Simulation summary

When one impact of a neutral 75 eV Ar atom on fluorinated monoclinic HfO2(-111) at a coverage of 18.3 F nm⁻² (0° incidence, targeted 0.1 Å from the highest atom, which is F, passing 0.08 Å from F 1.8 Å over the top and 0.69 Å from Hf level with the top, 0 K slab, z positive into the surface from the host's highest atom) is calculated with r2SCAN molecular dynamics (remark: one trajectory, not a mean), the depth of the impinging particle after 56.8 fs of simulation time is -2.15 Å, the depth of the impinging particle after 98.3 fs of simulation time is -2.40 Å, the depth of the impinging particle after 139.5 fs of simulation time is -2.78 Å and the depth of the impinging particle after 181.9 fs of simulation time is -3.21 Å.